Calculated properties

We ran HSE06, as a correction to r2SCAN on the (001) surface of scheelite LaNbO4 (against: InP) and found that its HSE06 ionization potential is 8.07 eV and its HSE06 electron affinity is 2.30 eV. When Ca3Cd(O2)4 [P2] is calculated with r²SCAN, the E_f is -1.75 eV atom⁻¹.